DFT results

r2SCAN gives Pt on Si's site in ZrSiO4 (I41/amd) a nearest-neighbor Pt-O distance (charge state -2) of 1.98 angstrom, a Δr(Pt) from the lattice site, q = -2 of 0.00 angstrom, a nearest-neighbor Pt-O distance (charge state -3) of 1.95 angstrom, a Δr(Pt) from the lattice site, q = -3 of 0.89 angstrom, a nearest-neighbor Pt-O distance (charge state -4) of 1.96 angstrom and a Δr(Pt) from the lattice site, q = -4 of 0.90 angstrom.